formula  space group  case  method  remark  lowest principal elastic dipole moment at charge -1 and EF = Ev (positive sign: defect expands the lattice) [eV]  intermediate principal value of the elastic dipole tensor (positive = expansive) for charge state -1, Fermi level at the VBM [eV]  P_max(q = -1, EF = E_VBM), largest eigenvalue of the elastic dipole tensor (positive = expansion) [eV]
diamond-cubic Ge  -  substitutional S impurity complexed with F at an interstitial site, in its lowest form at each charge  HSE06  -  -1.6  6.9  10.6
HfZrO4  No. 7  substitutional F impurity at the O site complexed with a substitutional Sc impurity at the Hf site, an ordered alloy, in its lowest form at each charge  HSEsol  the supercell may bias an open shell's anisotropy; not checked against measurements  -0.4  6.9  7.3